First-principles data

When Cs2SbF5 [Cmcm, No. 63] is calculated with r²SCAN, the formation energy is -2.84 eV per atom.

We ran r2SCAN+rVV10 on C12H16Cl2N2Si [P-1, No. 2] and found that its electrons per atom (filled shells, N 2p) is 3.4, its band centre from the valence band top (filled shells, N 2p) is -4.80 eV, its electrons per atom (filled shells, H 1s) is 0.7, its band centre from the valence band top (filled shells, H 1s) is -4.51 eV, its electrons per atom (filled shells, Si 3p) is 1.8 and its band centre from the valence band top (filled shells, Si 3p) is -3.28 eV.

When the sodium strontium plutonium bromide Na2SrPuBr8 [P2/m, No. 10] is calculated with r2SCAN+U, the magnetisation is 0.11 T.

When the lithium scandium uranium selenide LiScUSe4 [Imma, No. 74] is calculated with r2SCAN+rVV10, the volume is 26.3 Å³ per atom.

When the yttrium manganese tin germanide YMn6Sn4Ge2 [P6/mmm, No. 191] is calculated with r²SCAN, the computed band gap with spin-orbit coupling is 0.00 eV.

We ran r2SCAN+rVV10 on silicon monosulfide [Cmc2_1, No. 36] and found that its hole mass (along c) is 0.19 m_e, its hole mass (along b) is 0.94 m_e and its hole mass (along a) is 3.6 m_e.

We ran r²SCAN on the Y-Mn-Fe compound Y2MnFe2 [Pmmn, No. 59] and found that its resistivity times mean free path along worst axis is 56.0 ×10⁻¹⁶ Ω m².

We ran r²SCAN on the magnesium scandium aluminum oxide MgScAlO4 [Imma, No. 74] and found that its elastic constant (C11) is 330 GPa, its elastic constant (C12) is 96.0 GPa, its elastic constant (C13) is 128 GPa, its elastic constant (C22) is 349 GPa, its elastic constant (C23) is 129 GPa and its elastic constant (C33) is 301 GPa.

We ran r²SCAN on the La-Ru-In compound La2Ru2In3 [P-1, No. 2] and found that its reflectance (450 nm) is 50 %, its reflectance (550 nm) is 53 %, its reflectance (633 nm) is 52 % and its reflectance (650 nm) is 53 %.

When the Hf-Nb-Al compound Hf3NbAl8 [R3m, No. 160] is calculated with r²SCAN, the colour CIELAB (L*) is 80, the colour CIELAB (a*) is 1, the colour CIELAB (b*) is 1 and the colour CIELAB (C*) is 1.

When the Sr-Pd-Ag compound SrPdAg4 [P-6m2, No. 187] is calculated with r²SCAN, the electrons per atom (filled shells, Pd 4d) is 9.6, the band centre from the Fermi level (filled shells, Pd 4d) is -2.37 eV, the electrons per atom (filled shells, Ag 4d) is 9.9 and the band centre from the Fermi level (filled shells, Ag 4d) is -4.90 eV.

We ran r²SCAN on the Ta-Tc compound Ta2Tc [I4/mmm, No. 139] and found that its electrons per atom (filled shells, Ta 5d) is 3.9, its band centre from the Fermi level (filled shells, Ta 5d) is -2.49 eV, its electrons per atom (filled shells, Tc 4d) is 6.2 and its band centre from the Fermi level (filled shells, Tc 4d) is -2.67 eV.